Task: estimate the DFT-HSE06 result for a vacant As site close to the coherent, pseudomorphic Al<sub>0.25</sub>Ga<sub>0.75</sub>As/GaAs(001) interface (d = 0.7 Å from interface 1 into GaAs, NN: 4 Ga) (remark: one site in one model; the defect moves or rebonds away from this site; not converged with the cell's size; this method missed its lab check).
Answer: Hubbard U of the defect level, U_eff, with q = -1 as the middle charge state 0.62 eV and Hubbard U of the defect level, U_eff, with q = -2 as the middle charge state -0.48 eV

Task: estimate the TASK result for interstitial O near the interface of SiO<sub>2</sub> on the polar faces of Al<sub>0.25</sub>Ga<sub>0.75</sub>N (0.5 Å into the amorphous SiO2 from interface 2, the N face, (000-1), of Al0.25Ga0.75N against SiO2, bonded to 1 Ga + 1 Si at charge +2, bonded to 1 Ga + 1 Si at charge -2) (remark: one site in one model; includes a wider rearrangement of the stack; the defect moves or rebonds away from this site; an unsure charge correction; its depth differs with its charge; the same calculation in HSE06 missed its lab check).
Answer: Hubbard U of the defect level, U_eff, with q = -1 as the middle charge state -2.40 eV

Q: What does TASK give for H_i near the SiO<sub>2</sub>/4H-SiC(0001) and (000-1) interfaces (structure model 3) (5.0 Å inside the a-SiO<sub>2</sub> layer from interface 1, the (0001) Si face of 4H-SiC, 1 O bonding in the +1 charge state, 1 Si in the -1 charge state) (remark: one site in one model; the same calculation in HSE06 missed its lab check)?
A: The Hubbard U of the defect level, U_eff, with q = 0 as the middle charge state is -0.68 eV.

Task: estimate the DFT-HSE06 result for O interstitial near the amorphous ZrO<sub>2</sub>/amorphous Al<sub>2</sub>O<sub>3</sub> interface (site 2.7 Å deep on the a-Al<sub>2</sub>O<sub>3</sub> side of interface 1, coordination 1 Al + 1 O for q = +2, 2 Al + 1 Zr for q = -2) (remark: one site in one model; this method missed its lab check).
Answer: Hubbard U of the defect level, U_eff, with q = +1 as the middle charge state -0.43 eV